{"formula": "C2CaCo2", "sg": "#139", "xc": "r2SCAN", "interband imaginary permittivity ε″ at 0.5 eV": 17, "interband imaginary permittivity ε″ at 0.75 eV": 16, "interband imaginary permittivity ε″ at 1 eV": 15, "interband imaginary permittivity ε″ at 1.25 eV": 14, "interband imaginary permittivity ε″ at 1.5 eV": 13, "interband imaginary permittivity ε″ at 2 eV": 19}
{"formula": "Rb3Ag2CaBr9", "sg": "P-3m1", "xc": "r2SCAN+rVV10", "interband imaginary permittivity ε″ at 3 eV": 0.04, "interband imaginary permittivity ε″ at 5 eV": 0.55}
{"formula": "ClH3Pu2", "sg": "#164", "xc": "r2SCAN", "interband imaginary permittivity ε″ at 3 eV": 3.3, "interband imaginary permittivity ε″ at 5 eV": 3.2}
{"formula": "BIr2SrZn2", "sg": "#123", "xc": "r2SCAN", "interband imaginary permittivity ε″ at 3 eV": 12, "interband imaginary permittivity ε″ at 5 eV": 6.8}
{"formula": "Ca2InIr2Sn3", "sg": "#8", "xc": "r2SCAN", "interband imaginary permittivity ε″ at 3 eV": 12, "interband imaginary permittivity ε″ at 5 eV": 8.2}
{"formula": "HfNiZn11", "sg": "C2/m", "xc": "r2SCAN", "interband imaginary permittivity ε″ at 0.5 eV": 83, "interband imaginary permittivity ε″ at 0.75 eV": 64, "interband imaginary permittivity ε″ at 1 eV": 43, "interband imaginary permittivity ε″ at 1.25 eV": 29, "interband imaginary permittivity ε″ at 1.5 eV": 20, "interband imaginary permittivity ε″ at 2 eV": 21}
{"formula": "Ga2Mg3Ru", "sg": "#71", "xc": "r2SCAN", "interband imaginary permittivity ε″ at 0.5 eV": 55, "interband imaginary permittivity ε″ at 0.75 eV": 36, "interband imaginary permittivity ε″ at 1 eV": 24, "interband imaginary permittivity ε″ at 1.25 eV": 20, "interband imaginary permittivity ε″ at 1.5 eV": 17, "interband imaginary permittivity ε″ at 2 eV": 17}
{"formula": "Pb2Sn3Se6", "sg": "C2/m", "xc": "r2SCAN+rVV10", "interband imaginary permittivity ε″ at 3 eV": 20, "interband imaginary permittivity ε″ at 5 eV": 7.0}
{"formula": "Ni2P2Zr", "sg": "#164", "xc": "r2SCAN", "interband imaginary permittivity ε″ at 3 eV": 15, "interband imaginary permittivity ε″ at 5 eV": 8.2}
{"formula": "PdAu4In2", "sg": "Cmmm", "xc": "r2SCAN", "interband imaginary permittivity ε″ at 0.5 eV": 75, "interband imaginary permittivity ε″ at 0.75 eV": 61, "interband imaginary permittivity ε″ at 1 eV": 46, "interband imaginary permittivity ε″ at 1.25 eV": 28, "interband imaginary permittivity ε″ at 1.5 eV": 18, "interband imaginary permittivity ε″ at 2 eV": 14}
{"formula": "CaRh6Si4", "sg": "#187", "xc": "r2SCAN", "interband imaginary permittivity ε″ at 0.5 eV": 36, "interband imaginary permittivity ε″ at 0.75 eV": 31, "interband imaginary permittivity ε″ at 1 eV": 32, "interband imaginary permittivity ε″ at 1.25 eV": 29, "interband imaginary permittivity ε″ at 1.5 eV": 26, "interband imaginary permittivity ε″ at 2 eV": 21}
{"formula": "AlPd3Sn4Sr2", "sg": "#115", "xc": "r2SCAN", "interband imaginary permittivity ε″ at 0.5 eV": 72, "interband imaginary permittivity ε″ at 0.75 eV": 43, "interband imaginary permittivity ε″ at 1 eV": 27, "interband imaginary permittivity ε″ at 1.25 eV": 17, "interband imaginary permittivity ε″ at 1.5 eV": 14, "interband imaginary permittivity ε″ at 2 eV": 11}
{"formula": "AlFe5Ga2", "sg": "#139", "xc": "r2SCAN", "interband imaginary permittivity ε″ at 0.5 eV": 42, "interband imaginary permittivity ε″ at 0.75 eV": 29, "interband imaginary permittivity ε″ at 1 eV": 23, "interband imaginary permittivity ε″ at 1.25 eV": 17, "interband imaginary permittivity ε″ at 1.5 eV": 15, "interband imaginary permittivity ε″ at 2 eV": 15}
{"formula": "GaGe2La", "sg": "#123", "xc": "r2SCAN", "interband imaginary permittivity ε″ at 3 eV": 12, "interband imaginary permittivity ε″ at 5 eV": 5.9}
{"formula": "CoCu2Ni6", "sg": "#187", "xc": "r2SCAN", "interband imaginary permittivity ε″ at 0.5 eV": 75, "interband imaginary permittivity ε″ at 0.75 eV": 47, "interband imaginary permittivity ε″ at 1 eV": 34, "interband imaginary permittivity ε″ at 1.25 eV": 31, "interband imaginary permittivity ε″ at 1.5 eV": 29, "interband imaginary permittivity ε″ at 2 eV": 21}
{"formula": "AlAu4Si3Y2", "sg": "#115", "xc": "r2SCAN", "interband imaginary permittivity ε″ at 0.5 eV": 33, "interband imaginary permittivity ε″ at 0.75 eV": 29, "interband imaginary permittivity ε″ at 1 eV": 31, "interband imaginary permittivity ε″ at 1.25 eV": 18, "interband imaginary permittivity ε″ at 1.5 eV": 17, "interband imaginary permittivity ε″ at 2 eV": 20}
{"formula": "Ti2Pt9Sn", "sg": "P4/mmm", "xc": "r2SCAN", "interband imaginary permittivity ε″ at 0.5 eV": 33, "interband imaginary permittivity ε″ at 0.75 eV": 37, "interband imaginary permittivity ε″ at 1 eV": 51, "interband imaginary permittivity ε″ at 1.25 eV": 38, "interband imaginary permittivity ε″ at 1.5 eV": 29, "interband imaginary permittivity ε″ at 2 eV": 40}
{"formula": "CGe2NTi4", "sg": "#164", "xc": "r2SCAN", "interband imaginary permittivity ε″ at 3 eV": 15, "interband imaginary permittivity ε″ at 5 eV": 11}
{"formula": "Bi2In4Sn3", "sg": "#12", "xc": "r2SCAN+rVV10", "interband imaginary permittivity ε″ at 3 eV": 9.6, "interband imaginary permittivity ε″ at 5 eV": 2.6}
{"formula": "La4PS3", "sg": "I4/mmm", "xc": "r2SCAN+rVV10", "interband imaginary permittivity ε″ at 3 eV": 3.6, "interband imaginary permittivity ε″ at 5 eV": 5.0}
{"formula": "PdS2Se2", "sg": "#2", "xc": "r2SCAN", "interband imaginary permittivity ε″ at 3 eV": 7.5, "interband imaginary permittivity ε″ at 5 eV": 4.4}
{"formula": "As3Ni4Sr", "sg": "#123", "xc": "r2SCAN", "interband imaginary permittivity ε″ at 3 eV": 6.5, "interband imaginary permittivity ε″ at 5 eV": 7.2}
{"formula": "CaLaIr4", "sg": "F-43m", "xc": "r2SCAN", "interband imaginary permittivity ε″ at 3 eV": 9.6, "interband imaginary permittivity ε″ at 5 eV": 6.8}
{"formula": "Pt3ZnAl2", "sg": "P4/mmm", "xc": "r2SCAN", "interband imaginary permittivity ε″ at 3 eV": 12, "interband imaginary permittivity ε″ at 5 eV": 6.3}